compound & system & functional & result \\
\hline
TS2 structure on the Sc–N cleavage pathway of ScCl$_{2}$(H$_{2}$O)-NHSc(OH)$_{2}$(H$_{2}$O) (a molecular model of ScN) reacting with HCl in water & 3 further explicit waters, etchant at 1 mol/L, its parts already together, a path on which the metal first binds the new group; at this point: Sc-N breaks and H transfer & B3LYP-D4/C-PCM & distance between the central Sc and the leaving N 2.547 Å; imaginary frequency magnitude 1167 cm⁻¹ \\
intermediate of the gas-phase ligand exchange Sc(N(CH3)2)3 + BH3 → ScH(N(CH3)2)2 + BH2N(CH3)2 & singlet, with both the old and the new bonds & ωB97X-D3(BJ) & Sc–N distance (bond broken in the reaction) 2.18 Å; Mayer bond order (MBO) of the Sc–N bond cleaved during the reaction 0.44; B–H distance (bond broken in the reaction) 1.25 Å; Mayer bond order (MBO) of the B–H bond cleaved during the reaction 0.78; distance between the Sc and H atoms that become bonded in the reaction 2.22 Å; scandium-hydrogen bond order from Mayer analysis for the bond that the reaction forms 0.18 \\
product complex of the gas-phase reaction Sc(N(CH$_{3}$)$_{2}$)3 + Si$_{2}$H$_{6}$ → Sc(N(CH$_{3}$)$_{2}$)2(SiH$_{3}$) + SiH$_{3}$N(CH$_{3}$)$_{2}$ (silylation) & singlet & ωB97X-D3(BJ) & Sc–N distance (bond broken in the reaction) 2.28 Å; Mayer bond order (MBO) of the Sc–N bond cleaved during the reaction 0.33; length of the silicon–silicon bond that breaks during the reaction 5.29 Å; Mayer bond order of the silicon–silicon bond that breaks during the reaction 0.00; distance between the Sc and Si atoms that become bonded in the reaction 2.76 Å; scandium-silicon bond order from Mayer analysis for the bond that the reaction forms 0.82 \\
the first intermediate in the aqueous cleavage of the Sc-N bond of ScCl2(H2O)-NHSc(OH)2(H2O) (a cluster model of ScN) by HF2⁻ & 3 further explicit waters, etchant at 1 mol/L, a path on which the metal first binds the new group; at this point: with the bond whole and a new group other than water on the metal & B3LYP-D4/C-PCM & distance between the central Sc and the leaving N 2.212 Å; scandium–fluorine distance in the new bond 1.938 Å; angle between the newly bound group and the leaving group at the reaction center 95 deg \\
the reactant complex of the gas-phase ligand exchange Sc(N(CH3)2)3 + Si2H6 → ScH(N(CH3)2)2 + CH3N(CH3)SiH2SiH3 & singlet & ωB97X-D3(BJ) & Sc–N distance (bond broken in the reaction) 2.03 Å; Mayer bond order (MBO) of the Sc–N bond cleaved during the reaction 0.80; Si–H distance (bond broken in the reaction) 1.51 Å; Mayer bond order (MBO) of the Si–H bond cleaved during the reaction 0.77; distance between the Sc and H atoms that become bonded in the reaction 2.15 Å; scandium-hydrogen bond order from Mayer analysis for the bond that the reaction forms 0.18 \\
gas-phase protolysis Sc(N(CH$_{3}$)$_{2}$)3 + HCOOH → Sc(N(CH$_{3}$)$_{2}$)2(HCOO) + HN(CH$_{3}$)$_{2}$ & - & ωB97X-D3(BJ) & Sc–N bond distance (reacting bond, first reactant) 2.00 Å; Mayer bond order (MBO) of the reactive Sc–N bond in the first reactant 0.88; q$_{Hirshfeld}$(Sc) in the first reactant 0.68 e; reacting H-O bond distance in reactant 2 0.97 Å; Mayer bond index for the H-O bond that reacts in the second reactant 0.95 \\